{"compound": "single Nb atom adsorbed on Re(0001)", "method": "r2SCAN+rVV10", "minimum adatom–Re distance in the ground-state adsorption geometry [Å]": 2.49, "vertical distance above the outermost atom of the clean surface, at the minimum-energy site [Å]": 1.93, "Bader partial charge at the energetically preferred site [e]": 0.69, "adatom local spin magnetic moment, magnitude, by Hirshfeld analysis at the energetically most favourable site [μ_B]": 0.00, "ΔE(hcp − fcc) [eV]": -0.027}